DFT results

At the r²SCAN level, the (111) face of Sm3Au3Bi4 (I-43d) (remark: may be polar) shows a surface energy of 0.86 J/m².